* Fe4Al3Si [P4/mmm]: HISS magnetic moment 0.2 μB/atom
* Co2MnSb [Fm-3m], on the lattice of Co2MnGa: r2SCAN+rVV10 magnetic moment 1.5 μB/atom
* La2Co2O3S2 [I4/mmm]: PBEsol (remark: not the ground state) magnetic moment 0.6 μB/atom
* kutnahorite (CaMnC2O6): PBEsol+SOC magnetic moment 0.5 μB/atom
* CdNiC2O6 [R-3, no. 148], +2% biaxial strain in the (0001) plane: PBEsol magnetic moment 0.2 μB/atom
* AgNi2Ga [P4/mmm], on the lattice of PdNi2Ga: LDA magnetic moment 0.0 μB/atom
* B2 NiMn [Pm-3m, no. 221], +1.5% uniaxial strain along [001]: BLYP magnetic moment 2.2 μB/atom
* diiron silicide (Fe2Si) [P-3m1, no. 164], +0.75% shear strain between [0001] and [11-20]: HSE12s magnetic moment 1.9 μB/atom
* BaMn2Bi2 [I4/mmm, no. 139], at 0.5 GPa: r2SCAN+rVV10 magnetic moment 0.0 μB/atom
* NbReSe2Te2 [P3m1]: optB88-vdW magnetic moment 0.0 μB/atom
* antiperovskite Gd3AlC, -1.2% biaxial strain in the (001) plane: r2SCAN magnetic moment 4.3 μB/atom
* HfFe5 [P2/m, no. 10]: HSE06 magnetic moment 2.1 μB/atom